First-principles data

gaseous [(CuBr)2]⁻, doublet, rearranged, anion of: copper monobromide dimer
functional: ωB97X-D3(BJ)
Cu-Cu distance: 2.624 Å
shortest Cu-Br distance: 2.272 Å

gaseous [(CuI)2]⁺, doublet, cation of: copper monoiodide dimer
functional: ωB97X-D3(BJ)
Cu-Cu distance: 2.759 Å
shortest Cu-I distance: 2.468 Å

gaseous [CuF]2, name: copper monofluoride dimer
functional: ωB97X-D3(BJ)
Cu-Cu distance: 2.428 Å
shortest Cu-F distance: 1.758 Å

gaseous [CuH]2, name: copper monohydride dimer
functional: ωB97X-D3(BJ)
Cu-Cu distance: 2.383 Å
shortest Cu-H distance: 1.528 Å